Compound; Symmetry; Method; Remark; Result
Mn5B3; I4/mcm, #140; PBEsol; without LO-TO splitting; highest phonon wavenumber at q = 0 (without LO–TO splitting) 730 cm^-1
Fe2CrCSn; P4/mmm, #123; WC; -; theoretical band gap Eg 0.00 eV